Computed values

monoclinic As2Te3, Cr_Te (site 3 of 3), 1 out of 18 / PBEsol+DMFT / largest lasting moment of a d shell in the paramagnet: 3.782 μB / largest instantaneous moment of a d shell: 3.946 μB
Ni2PTe2 (P6_3/mmc, hexagonal) / PBEsol+DMFT / largest lasting moment of a d shell in the paramagnet: 0.044 μB / largest instantaneous moment of a d shell: 1.014 μB / mass enhancement of the quasiparticles: 1.136
Sc3Co2Al4 (P-6, hexagonal), Sn_Al (8-fold site), 1 out of 12 / PBEsol+DMFT / largest lasting moment of a d shell in the paramagnet: 0.172 μB / largest instantaneous moment of a d shell: 1.442 μB
Sc2NiAg (P4/mmm, tetragonal), (110)-oriented surface, 4.5 Å thick / PBEsol+DMFT / largest lasting moment of a d shell in the paramagnet: 0.000 μB / largest instantaneous moment of a d shell: 1.020 μB / mass enhancement of the quasiparticles: 1.023
FePt4Zn (P4/mmm, tetragonal), (110)-oriented surface, 5.8 Å thick / PBEsol+DMFT / largest lasting moment of a d shell in the paramagnet: 3.058 μB / largest instantaneous moment of a d shell: 3.182 μB
ZrFe3B2 (P6/mmm, hexagonal), S_B, 1 out of 12 / PBEsol+DMFT / largest lasting moment of a d shell in the paramagnet: 0.522 μB / largest instantaneous moment of a d shell: 1.795 μB
ErMn2Si2 (I4/mmm) / PBEsol+DMFT / largest lasting moment of a d shell in the paramagnet: 1.805 μB / largest instantaneous moment of a d shell: 2.529 μB
Mn2HfSnO6 (R3, rhombohedral), Ga_Mn (6-fold site), 1 out of 8 / PBEsol+DMFT / largest lasting moment of a d shell in the paramagnet: 4.844 μB / largest instantaneous moment of a d shell: 4.860 μB